Crystal; Symmetry; System; Method; Remark; Result
BaCaAg₂As₂; P3̄m1, no. 164; -; evGW0@r²SCAN; -; computed smallest direct gap 0.337 eV
In₂TiF₆; P3̄m1, no. 164; uniaxially strained by +2.4% along [11̄00], zero transverse strain; N12-SX; -; computed band gap 3.6 eV
SrSiF6; R-3; -; GGA-PBEsol; -; mean electron effective mass 0.56 m_e
C₆H₁₀Cl₄N₄Sn; P1̄, no. 2; -; r²SCAN+D3(BJ); -; computed band gap 1.8 eV
HfZr₂Se₃Te₂S; Cm, no. 8; -; SevenNet-0 (machine-learned potential); doubtful: it includes the strain energy of another functional's geometry; formation energy -1.2 eV/atom
Sc₆TeO₁₂; R3̄, no. 148; -; GGA-PBEsol; -; hole mass (harmonic mean over directions) 1.441 m_e
Cu2Cr3SbS8; R-3m; -; GGA-PBEsol; -; volume 17 Å³/atom
PbMg₂Se₂Te; P3m1, no. 156; -; HSE; -; computed smallest direct gap 1.983 eV
LiAgPb₂Te₂F₂; P4̄m2, no. 115; -; HSE; -; formation energy -1.2 eV/atom
In₂TeSe; P6̄m2, no. 187; ordered P6̄m2 structure with 0% unlike-atom pairs; r²SCAN+D3(BJ); -; volume 33 Å³/atom
ZnNi₅; P6̄2m, no. 189; -; LDA; doubtful: it includes the strain energy of another functional's geometry; energy relative to the Cmmm structure 20.92 meV/atom
Sr₂AuZn; P2₁/m, no. 11; biaxial ε∥ = +1.5%, (001) plane; r²SCAN; -; volume 31 Å³/atom
Pb₄Ge₃Sn; Cmm2, no. 35; -; GGA-PBEsol; -; density of states within about 0.2 eV of the Fermi level 0.304 states/eV per atom
NiTl₂F₆; P3̄m1, no. 164; -; GGA-PBEsol; doubtful: two programs disagree under PBEsol; "Poisson's ratio (Hill average) 0.354; longitudinal speed of sound in a polycrystal 2.405 km/s; transverse speed of sound in a polycrystal 1.143 km/s; elastic Debye temperature 157.4 K"
Ba₂AlNbO₆; Fm3̄m, no. 225; -; HSE; -; "Poisson's ratio (Hill average) 0.253; longitudinal speed of sound in a polycrystal 6.970 km/s; transverse speed of sound in a polycrystal 4.008 km/s; elastic Debye temperature 570.3 K"
ZrV₂C; Cmcm, no. 63; biaxial ε∥ = +1.2%, (010) plane; r²SCAN; -; volume 13 Å³/atom
Ba4Pt; Pm-3m; +0.75% biaxial strain in the (001) plane; r²SCAN; -; "density 4.721 g/cm³; mean distance to the nearest neighbour 3.457 Å; shortest distance from Pt to its first shell of neighbours 3.172 Å; longest distance from Pt to its first shell of neighbours 3.212 Å; strain normal to the (001) plane -0.489 %"
Sc₄Pt₃Zn; P4/mmm, no. 123; +1.6% biaxial strain in (001), no Poisson relaxation; GGA-PBEsol; -; "density of states within about 0.2 eV of the Fermi level 0.577 states/eV per atom; mean in-plane stress, positive in tension 4.251 GPa"
La₂Te₂S; R3̄m, no. 166; -; r²SCAN+D4; -; volume 36 Å³/atom
Zn₇CuO₈; P4/mmm, no. 123; biaxial ε∥ = +1%, (110) plane; r²SCAN; -; net magnetic moment 0.1 μB/atom
Rb₂SiSb₂; Ibam, no. 72; biaxial ε∥ = +1%, (010) plane; HSE; -; "longest distance from Si to its first shell of neighbours 2.612 Å; strain normal to the (010) plane -0.360 %"
Au₄In₃Sn₃; P2/c, no. 13; -; N12; doubtful: it includes the strain energy of another functional's geometry; formation energy -0.1 eV/atom
Ag₃Cu₃Sn₂; R3m, no. 160; at a pressure of 6 GPa; SCAN; -; density of states within about 0.2 eV of the Fermi level 0.207 states/eV per atom
W2Mo2SSe7; P3m1; -; HSE06@PBE; -; computed band gap 1.1 eV